First-principles data

Compound	Symmetry	Method	Result
Sn₅SbTe₄	I4/m	r2SCAN+rVV10	Sb 5p-band center vs. E_F (occupied states) -2.77 eV; tellurium 5s occupation number per atom 1.8; Te 5s-band center vs. E_F (occupied states) -11.44 eV; tellurium 5p occupation number per atom 4.3; Te 5p-band center vs. E_F (occupied states) -2.98 eV
ThCoSiC	P4/nmm	r²SCAN	Si 3p-band center vs. E_F (occupied states) -3.99 eV; carbon 2p occupation number per atom 3.2; C 2p-band center vs. E_F (occupied states) -2.55 eV